Computed values

| compound | symmetry | case | theory | remark | ΔE vs. Pm order [meV/atom] |
|---|---|---|---|---|---|
| RhNiSi₃Ge | P2₁/m | - | LDA | doubtful: it includes the strain energy of another functional's geometry | -1.894 |
| palladium platinum silicide PdPt₃Si₄ | P-1 | - | HISS | doubtful: it includes the strain energy of another functional's geometry | -4.508 |
| ordered NaSbSe₀.₅S₁.₅ | C2/m | - | HSE12 | doubtful: it includes the strain energy of another functional's geometry | 1.709 |
| Zr-Pt-Ni-Pd compound Zr₄Pt₂NiPd | P1 | P1 order with 67% unlike pairs | r²SCAN+rVV10 | doubtful: it includes the strain energy of another functional's geometry | -2.177 |
| ordered Ba₀.₅Sr₀.₅HBr₂ | P1 | P1 order with 67% unlike pairs | HSE06 | - | 1.695 |